Computed values

DFT (PBEsol) predicts that calcium metatantalate (CaTa2O6) [P4/mmm, No. 123] has an elastic stiffness c33 of 472.1 GPa, an elastic stiffness c44 of 53.55 GPa, a polycrystalline Poisson's ratio ν (Hill average) of 0.303, a vL (polycrystal) of 7.051 km s⁻¹, a transverse sound velocity vt of the polycrystalline aggregate of 3.746 km s⁻¹ and a θD^el of 524.3 K.
DFT (PBEsol) predicts that CsIn2NbTe4 [I-42m] has an elastic stiffness c33 of 22.66 GPa, an elastic stiffness c44 of 4.15 GPa, a Γ-point frequency of the computational cell's topmost phonon branch of 266.5 1/cm, a polycrystalline Poisson's ratio ν (Hill average) of 0.347, a vL (polycrystal) of 2.123 km s⁻¹ and a transverse sound velocity vt of the polycrystalline aggregate of 1.027 km s⁻¹.